DFT results

At the transition-state theory on rev-vdW-DF2//r2SCAN+rVV10 level, the reaction Hf(NMe2)4 → C8H23HfN4* + H* (by C-H scission; Hf(NMe2)4 = tetrakis(dimethylamido)hafnium) at a full inhibitor layer of benzenethiol (bound by PhSH → C6H5S* + ½ H2; 1.9 per nm²), less one molecule per cell, on clean (0001) surface of ruthenium (surface cell area 1.57 nm², p = 10 Pa) (remark: not checked against measurements; with estimated vibrations) shows a kB T² d ln k/dT for the reaction from the adsorbed state at 250 °C of 0.37 eV, a common logarithm of the forward reaction rate coefficient (per second, from the adsorbed state) at 250 °C of 9.6, a base-10 logarithm of the reverse rate coefficient in s⁻¹ at 250 °C of 6.7 and a log10 of the probability of reaction per gas-surface collision at 250 °C of 0.0. According to transition-state theory on HSE06-D3(BJ)//r2SCAN+rVV10, the reaction O-[C5H10F3Si]* + Hf(NMe2)4 → O-Hf(NMe2)3* + [C5H10F3Si]NMe2 (Hf(NMe2)4 = tetrakis(dimethylamido)hafnium) at a full inhibitor layer of (dimethylamino)dimethyl(3,3,3-trifluoropropyl)silane (bound by SiMe2(C2H4CF3)(NMe2) + H* → SiC5H10F3* + C2H7N; 1.7 per nm²), less one molecule per cell, on amorphous HfO2 with 6.7 OH/nm² (surface cell area 1.19 nm², p = 10 Pa) (remark: not checked against measurements; an unconfirmed saddle; one patch of a glass that a learned potential made; the separated products may be too high; with estimated vibrations) has a log10 of the site-normalized net reaction rate in s⁻¹ at 150 °C, with competing channels neglected of -11.0, a log10 of the site-normalized net reaction rate in s⁻¹ at 250 °C, with competing channels neglected of -8.9 and a log10 of the site-normalized net reaction rate in s⁻¹ at 350 °C, with competing channels neglected of -8.7. According to rev-vdW-DF2//r2SCAN+rVV10, the reaction WF6 → WF5* + F* at a full inhibitor layer of acetylacetone (enol) (bound by Hacac → C5H7O2* + ½ H2; 2.7 per nm²) on clean (110) surface of tungsten (supercell area of 1.48 nm²) (remark: not checked against measurements; the inhibitors move aside, over an unknown barrier; the top may be a constrained point on the way into the layer) has a ΔETS (vs. separated reactants) of 1.03 eV and a transition-state energy difference between the inhibited and uninhibited surfaces (inhibited − uninhibited, each at its best site) of 2.61 eV. At the r2SCAN+rVV10 level, H2 adsorbed on amorphous WO3 slab with 4.1 OH per nm², standing in for the native oxide on W, on which O-H* + MoCl5 → O-MoCl4* + HCl has taken place (supercell area of 1.46 nm²) (remark: one patch of a glass that a learned potential made; the precursor's own reaction is doubtful) shows a change in surface dipole moment per simulation cell upon adsorption (positive when its positive end faces outward) of 0.00 e Å, a ΔE_ZPE of adsorption of 0.02 eV and a molar entropy of adsorption (harmonic) at 250 °C and 1 bar of -45 J/(mol K).